Computed values

With HSE06@PBE, we obtain for Au3O2Rb (P-3m1) a theoretical Eg of 2.73 eV.

Calculations on Ge3NbSi3W2 (I4mm) ((100)-plane biaxial strain: +1%) with r2SCAN+rVV10 yield a theoretical Eg of 0.00 eV.

With DFT (PBEsol), we obtain for Br2MnN2V (P-6m2) a theoretical Eg of 0.00 eV.

Calculations on Ga4Al2P3As3 (Cm) (+3% uniaxial strain along [010]) with HSE06@PBE yield a theoretical Eg of 1.43 eV.

With r2SCAN+SOC, we obtain for BC3Mo6 (Amm2) a theoretical Eg of 0.00 eV.

Calculations on Au4P3Pb2Sb (Cm) with DFT (PBE) yield a theoretical Eg of 0.00 eV.

As measured, GaInO3 (β-Ga2O3 type, C2/m) has a band gap of 3.3 eV (approximate). With r2SCANh, we obtain for GaInO3 (P63/mmc) a theoretical Eg of 2.73 eV.

Calculations on C2SiSn (P3m1) (P3m1 ordered phase, 38% dissimilar pairs) with hybrid DFT (HSE06) yield a theoretical Eg of 1.95 eV.